First-principles data

ωB97M-V//ωB97X-D3(BJ) run on the gas-phase dissociation AlH(iPr) → Al(iPr) + H (remark: not checked against measurements) finished: dissociation energy at 0 K = 1.89 eV
RPBE on r2SCAN+rVV10 geometries run on Sc (single atom) / free-standing pristine 1L GaS (remark: not checked against measurements; the highest hop lies on one face, not in the crossing; a lower state that displaces an atom of the sheet isn't counted) finished: penetration barrier through the sheet from the most stable site = 1.59 eV
ωB97M-V//r2SCAN+rVV10 run on model SiOCH: methylated a-SiO₂, 2.8 Si-CH₃ nm⁻², 1.4 OH nm⁻², RuO4 adsorbed on a full inhibitor layer of HCOOH (bound by HCOOH + OH* → CHO2* + H2O; 1.4 per nm²), 1.45 nm² supercell (remark: not checked against measurements; one patch of a glass that a learned potential made; the slab may have a lower form) finished: adsorption energy of the intact molecule, negative when bound = -0.54 eV
r2SCAN-D4//PBE0-D3(BJ) run on gas-phase reaction Si(NHiPr)(NMe2)3 → Si(NMe2)3 + NHiPr (remark: not checked against measurements) finished: bond-breaking enthalpy at 298 K = 406.2 kJ mol⁻¹
LAK run on MgAgSb (space group F-43m), r2SCAN structure (remark: without dispersion, so weakly bound layers or chains may lie too far apart) finished: ballistic conductance per unit area across the (001) plane = 0.157 ×10¹⁵ S/m², ballistic conductance per unit area across the (110) plane = 0.162 ×10¹⁵ S/m², ballistic conductance per unit area across the (111) plane = 0.163 ×10¹⁵ S/m²
ωB97M-V/C-PCM//B3LYP-D4 with no outer waters and a literature proton hydration energy run on reaction [Sb(C₆H₄O₂)(OH)(H₂O)](aq) ⇌ [Sb(C₆H₄O₂)(OH)₂]⁻(aq) + H⁺(aq), ligand, in any protonation state: catecholate (remark: the same calculation in ωB97M-V/SMD missed its lab check) finished: −log Ka at 25 °C = 5.6
DFT-r2SCAN run on amorphous InGaZnO₄, O atom (bonded to 1 In, 1 Ga and 1 Zn; 2.83 Å from the defect) at interstitial H (charge -1; as H on metal; nearest metals Ga at 1.6 Å, Ga at 2.1 Å, Zn at 3.3 Å, In at 3.3 Å and Ga at 3.3 Å) (remark: such values missed their lab check; a learned potential made the glass; usually not the lowest form at this charge) finished: electric quadrupole coupling constant C_Q of the O-17 nucleus = 3.52 MHz, EFG asymmetry parameter η = 0.68
DFT-HSE06 run on a Si dangling bond (backed by three N) near the interface of Si3N4 on the polar faces of Al0.25Ga0.75N, 5.1 Å into the amorphous Si3N4 from interface 2, the N face, (000-1), of Al0.25Ga0.75N against Si3N4, total charge 0, reaction: Si• + HF → Si-F + H (remark: one path at one site in one model; the start was held apart, and is no minimum; a higher saddle may be missing; more than one step, with one saddle converged; the path dips below its start; not checked against measurements) finished: energy barrier from the initial state to the transition state = 0.34 eV
harmonic transition-state theory on RPBE//rev-vdW-DF2 run on SiBrCH₃(ads) → CH₃(ads) + SiBr(ads) on C54-phase TiSi₂(111) with Si termination (remark: a lower minimum than the products' lies just after the saddle) finished: common logarithm of the rate constant of the back reaction in s⁻¹ per site, at 300 °C and unit coverages = 5.5
r2SCAN+rVV10 run on unsupported 8-cation-layer ZrO₂ (100) slab cleaved from the tetragonal P42/nmc phase, 3 O replaced with 3 NH per face per 37 Å² surface unit cell, indices based on a 3.6 × 3.6 × 5.2 Å unit cell (remark: not checked against measurements; it may have no barrier to the lower form; sensitive to the arrangement of H; only metastable) finished: avg. cation Bader charge, cation layer no. 1 from higher-vacuum-level surface = 2.53 e, avg. cation Bader charge, cation layer no. 2 from higher-vacuum-level surface = 2.60 e, avg. cation Bader charge, cation layer no. 3 from higher-vacuum-level surface = 2.67 e, avg. cation Bader charge, cation layer no. 4 from higher-vacuum-level surface = 2.69 e, avg. cation Bader charge, cation layer no. 5 from higher-vacuum-level surface = 2.69 e, avg. cation Bader charge, cation layer no. 6 from higher-vacuum-level surface = 2.67 e
DD-r2SCAN run on β-silicon nitride (space group P6₃/m, no. 176), Si-site Cd, ground-state configuration in each charge state (remark: the supercell may bias an open shell's anisotropy; not checked against measurements) finished: dΔE_f/dε for (001) in-plane biaxial strain (positive in tension), q = -1, εF = 0 at the VBM = -403 meV/%, dE_f/dε for uniaxial stress ∥ [100] (ε > 0 in tension, q = -1, EF = E_VBM, min. over orientations) = -169 meV/%, max ∂E_form/∂ε for [100] uniaxial stress, tension positive, maximum taken over orientations, charge state q = -1, εF = VBM = -32 meV/%
HSE06-D3(BJ)//r2SCAN+rVV10 run on native oxide of tungsten, modeled as amorphous WO₃ with 4.1 OH per nm², reaction [C4H9S]* + MoO2Cl2 → Cl* + [C4H9S]MoO2Cl at a full inhibitor layer of butanethiol (bound by BuSH + OH* → C4H9S* + H2O; 4.1 per nm²), less one molecule per cell,, 1.46 nm² supercell (remark: not checked against measurements; in the adsorbed product the ligand only bridges to the surface; one patch of a glass that a learned potential made; other bonds change too) finished: reaction energy with the products still adsorbed, referenced to the separated reactants = -0.60 eV
optB88-vdW//rev-vdW-DF2 run on elementary step acac* + O* → CH₃C(O)CHC(CH₂)O* + OH* on the (0001) surface of cobalt, acac: acetylacetonate (remark: the same calculation in rev-vdW-DF2 missed its lab check; the barrier may be too low, as DFT didn't follow the whole path) finished: activation barrier from reactants adsorbed at infinite separation = 1.10 eV
transition-state theory on r2SCAN+rVV10 run on bare Ru(0001), reaction [C5H6O2]H* + RuCpEt(CO)2 → [C5H6O2]Ru(C5H5)(CO)2* + C2H6 (RuCpEt(CO)2 = dicarbonyl(cyclopentadienyl)(ethyl)ruthenium) at a full inhibitor layer of acetylacetone (enol) (bound by Hacac → C5H7O2* + ½ H2; 2.5 per nm²), 1.57 nm² cell, gas at 10 Pa (remark: not checked against measurements; an upper limit; with estimated vibrations) finished: log10 of the frequency factor for reaction of the adsorbed molecule in s⁻¹ at 250 °C = 11.1, log10 of the forward rate constant from the adsorbed state (s⁻¹) at 250 °C = -7.6
ωB97M-V//ωB97X-D3(BJ) run on the gas-phase dissociative electron attachment e⁻ + HfCl2(NEt2) → HfCl(NEt2) + Cl⁻ (remark: not checked against measurements; the spin-orbit correction may lower a closed shell slightly too much) finished: thermochemical onset at 0 K = 1.56 eV
a collision-limit estimate on PBE0-D3(BJ) run on gas-phase reaction GeH3(OEt) → GeH3 + OEt (remark: not checked against measurements) finished: log10 k∞ (s⁻¹), upper bound, 200 °C = -18.7, log10 k∞ (s⁻¹), upper bound, 300 °C = -12.1, log10 k∞ (s⁻¹), upper bound, 400 °C = -7.5
r2SCAN+rVV10 run on monoclinic (P21/c) Hf0.5Zr0.5O2 with N on 9.38% of the anion sites and compensating vacancies on 4.69% of the O sites, stress-free, one quasi-random Hf16Zr16O55N6 cell finished: Q_Bader(Hf), mean = 2.69 e, Q_Bader(Zr), mean = 2.62 e, Q_Bader(O), mean = -1.36 e, Q_Bader(N), mean = -1.74 e
optB88-vdW//r2SCAN+rVV10 run on amorphous HfO₂ surface with an OH density of 6.7 nm⁻², reaction O-[C3H9Si]* + Hf(OtBu)4 → O-Hf(OtBu)3* + [C3H9Si]OtBu (Hf(OtBu)4 = tetrakis(tert-butoxo)hafnium) at a full inhibitor layer of (dimethylamino)trimethylsilane (bound by SiMe3(NMe2) + H* → SiC3H9* + C2H7N; 2.5 per nm²), less one molecule per cell,, 1.19 nm² supercell (remark: not checked against measurements; one patch of a glass that a learned potential made; the separated products may be too high) finished: reaction energy from the separated reactants to the separated products = -0.54 eV
DFT-HSE06 run on one N atom replacing one O atom in amorphous In-Ga oxide (In:Ga atomic ratio 1:1), in place of an O atom that was bonded to two Ga (1.82, 2.01 Å) and two In (2.16, 2.20 Å) (remark: a learned potential made the glass; not checked against measurements, and a related check on crystals missed; the RPA puts such levels lower in energy; one site in one model; includes a lasting rearrangement of the glass) finished: Ec − ε(+1/−1) = 0.14 eV
harmonic transition-state theory on rev-vdW-DF2 run on bond-scission step SiHN(C(CH₃)(NCH(CH₃)₂))(CH(CH₃)₂)(ad) → H(ad) + SiN(C(CH₃)(NCH(CH₃)₂))(CH(CH₃)₂)(ad) on the Si-terminated (111) facet of NiSi₂ (remark: this method missed its lab check on barriers) finished: log10 of the rate constant of the forward reaction in s⁻¹ at 200 °C = 8.7, log10 of the rate constant of the forward reaction in s⁻¹ at 300 °C = 9.4, log10 of the rate constant of the forward reaction in s⁻¹ at 400 °C = 9.9, common logarithm of the rate constant of the back reaction in s⁻¹ per site, at 300 °C and unit coverages = 8.9
r2SCAN+rVV10 run on H-covered Rh(111) at a coverage of 1.3 H atoms/nm², starting from the clean surface, reaction 1/2 H2(g) → H(surface), 0.75 nm² surface cell (remark: this method missed its lab check; its electronic state is in doubt; r2SCAN+rVV10's magnetism here may be an artefact) finished: integral reaction energy at this coverage, averaged from zero coverage = -0.64 eV
r2SCAN + T-matrix and Boltzmann transport run on zincblende indium phosphide (space group F-43m, no. 216), P-site Sn, charge state -1, free-carrier scattering neglected, defect concentration 1 × 10²⁰ cm⁻³ (remark: this method missed its lab check on dopants that give free carriers) finished: κL (300 K, defect mass perturbation only) = 34.0 W/(m·K)
PBE0-D3(BJ)//ωB97X-D3(BJ) run on gas-phase dissociative ionization e⁻ + SnMe3(Me-amd) → SnMe3 + Me-amd⁺ (rearranged) + 2 e⁻, Me-amd: N,N'-dimethylacetamidinato (remark: not checked against measurements) finished: thermochemical onset at 0 K = 11.19 eV
DFT-r2SCAN run on amorphous In₂O₃, In atom (bonded to 5 O and 1 H; to 6 O without the defect; 2.32 Å from the defect) at an O vacancy holding one H (charge +1; as H on metal; the missing O was bonded to 4 In; nearest metals In at 1.9 Å, In at 2.2 Å, In at 2.3 Å, In at 2.5 Å and In at 3.7 Å) (remark: such values missed their lab check, which had only other elements; a learned potential made the glass) finished: ¹¹⁵In NQCC (C_Q) = 277 MHz, EFG asymmetry parameter η = 0.22
binary-encounter-Bethe (BEB) theory on Hartree-Fock orbitals with an ωB97M-V threshold run on gaseous MnMe(CO), name: carbonyl(methyl)manganese (remark: not checked against measurements; Hartree-Fock's electronic state may differ from DFT's; a structure keeps a stray imaginary mode) finished: electron-impact ionisation rate coefficient for Maxwellian electrons at kT = 2 eV = 4.7e-16 m³/s, electron-impact ionisation rate coefficient for Maxwellian electrons at kT = 3 eV = 2.6e-15 m³/s, electron-impact ionisation rate coefficient for Maxwellian electrons at kT = 5 eV = 1.4e-14 m³/s, electron-impact ionisation rate coefficient for Maxwellian electrons at kT = 10 eV = 6.4e-14 m³/s
DFT-r2SCAN run on amorphous Ga₂O₃, Ga atom (bonded to 5 O; 3.77 Å from the defect) at interstitial H (charge -1; as H on metal; nearest metals Ga at 1.6 Å, Ga at 2.8 Å, Ga at 2.9 Å, Ga at 3.0 Å and Ga at 3.2 Å) (remark: not checked against measurements; a learned potential made the glass; usually not the lowest form at this charge; without the cell's charged background, about 0.2 eV higher per unit of positive charge; with the core hole its sign may differ) finished: initial-state Ga 1s core-level shift (CLS) from the mean Ga binding energy in the defect-free film = 0.05 eV, initial-state contribution to the Ga 1s binding energy shift, referenced to the same atom with no defect present = -0.14 eV
scalar-relativistic r2SCAN run on free pair of neutral phosphorus and yttrium atoms, for the lowest-energy unrestricted determinant found finished: ⟨S^2⟩ at 0.2 Å separation = 0.00, ⟨S^2⟩ at 0.25 Å separation = 0.00, ⟨S^2⟩ at 0.3 Å separation = 0.00, ⟨S^2⟩ at 0.35 Å separation = 0.00, ⟨S^2⟩ at 0.4 Å separation = 0.00, ⟨S^2⟩ at 0.45 Å separation = 0.00
harmonic transition-state theory on r2SCAN+rVV10//rev-vdW-DF2 run on CH₃CHC(O)CHCHCHC* + O* → CH₃CHC(O)CCHCHC* + OH* on Ir(111) (remark: the same calculation in rev-vdW-DF2 missed its lab check on barriers) finished: log10 of the forward reaction rate per site in s⁻¹ at unit coverages and 200 °C = -0.1, log10 of the forward reaction rate per site in s⁻¹ at unit coverages and 300 °C = 2.2, log10 of the forward reaction rate per site in s⁻¹ at unit coverages and 400 °C = 3.9, common logarithm of the rate constant of the back reaction in s⁻¹ per site, at 300 °C and unit coverages = 6.1
r2SCAN-D4//ωB97X-D3(BJ) run on the gas-phase dissociative ionization e⁻ + MgH(OEt) → Mg(OEt)⁺ + H + 2 e⁻ (remark: not checked against measurements) finished: thermochemical onset at 0 K = 10.16 eV
transition-state theory with Eckart tunneling on CCSD(T)//ωB97X-D3(BJ) run on protonolysis reaction WCl₆(g) + HCOOH(g) → W(HCOO)Cl₅(g) + HCl(g) (remark: the same calculation in ωB97M-V missed its lab check on rates; part of the path wasn't followed, so the barrier may be higher; its basis overbinds saddles with such heavy atoms, so the barrier is probably too low) finished: log10 k_HPL at 100 °C (k in cm³/molecule/s) = -27.5, log10 k_HPL at 200 °C (k in cm³/molecule/s) = -24.7, log10 k_HPL at 300 °C (k in cm³/molecule/s) = -22.8, log10 k_HPL at 400 °C (k in cm³/molecule/s) = -21.4
B2GP-PLYP-D3(BJ)//ωB97X-D3(BJ) run on gas-phase ion-pair formation e⁻ + GeH2(py) → GeH(py)⁺ + H⁻ + e⁻, py: pyridine (remark: not checked against measurements) finished: thermochemical onset at 0 K = 8.08 eV
r2SCAN+rVV10 run on hydrogenated amorphous silicon carbonitride (a-SiCN:H, 39 at.% H, Si₃₆N₂₂C₂₈H₅₄ cell), reaction Si-C + H2S → Si-SH + H-C of one molecule with one Si-C bond, in the cleavage product of one 1.92 Å bond selected for a low-lying TS, attacked Si originally coordinated to 2 N and 2 C, departing C to 1 H and 3 Si at 93°, 102° and 146° relative to that bond (remark: the glass is a bond-switching model) finished: net atomic charge on the attacked Si (Bader) = 2.83 e, net Bader charge on the departing C = -1.49 e, Bader charge of the molecule-derived S = -0.60 e, q_Bader(transferred H) = 0.03 e